DFT results

Compound  Case  Functional  Remark  Isotropic hyperfine constant a_iso for C-13 on the atom carrying the most spin, charge state +2 [MHz]
a C vacancy with 3 N in place of 3 Si beside it near the interface of SiO2 on the polar faces of 4H-SiC  3.8 Å into the 4H-SiC from interface 1, the Si face, (0001), of 4H-SiC against SiO2  HSE06 hybrid DFT  one site in one model; a broken-symmetry spin state; this method missed its lab check  268.8